pristine Cu(111) compared to a-SiO₂ with a surface OH density of 4.1 per nm², initial uptake of trimethylaluminium after the inhibitor bis(dimethylamino)dimethylsilane (100 Pa; a layer with a one-molecule gap in each cell wherever it stays), precursor at 10 Pa / transition-state theory on r2SCAN+rVV10 (no better than guessing on published processes) (remark: this method missed its lab check on sticking probabilities; first steps on ideal surfaces, not a film's selectivity; one patch of a glass that a learned potential made; the limits are for a further step that takes 1 s or no time; the slab has a lower form; this approach missed its lab check on selectivity; uptake on Cu(111) may be too high; uptake on SiO2 may be too high) / lower bound on the base-10 logarithm of the uptake rate on Cu(111) relative to SiO₂ at 150 °C -2.2 / lower bound on the base-10 logarithm of the uptake rate on Cu(111) relative to SiO₂ at 250 °C -1.9 / lower bound on the base-10 logarithm of the uptake rate on Cu(111) relative to SiO₂ at 350 °C -1.6 / upper bound of log_10(r_Cu(111)/r_SiO₂), r = uptake rate, at 150 °C 0.4 / upper bound of log_10(r_Cu(111)/r_SiO₂), r = uptake rate, at 250 °C 1.1 / upper bound of log_10(r_Cu(111)/r_SiO₂), r = uptake rate, at 350 °C 1.6